First-principles data

Formula  Symmetry  Functional  Bulk modulus [GPa]
CaSnS2  P4/mmm  DFT (LDA)  66